Calculated properties

| crystal | symmetry | system | functional | volume per atom [Å^3/atom] |
|---|---|---|---|---|
| potassium bismuth hafnium oxide KBiHf2O6 | Amm2 | (100) in-plane biaxial strain of +1.5% | GGA-PBEsol | 14.2 |
| osmium rhodium boride OsRh3B8 | Amm2 | (001) in-plane biaxial strain of -0.8% | SevenNet-l3i5 (machine-learned potential) | 9.2 |
| Fe5Co4Pd intermetallic | P4/m | [110] axis strained uniaxially by -2.4% | PET-OMat-S (machine-learned potential) | 12.0 |
| palladium indium antimonide Pd8In3Sb | P-6m2 | - | LAK | 18.1 |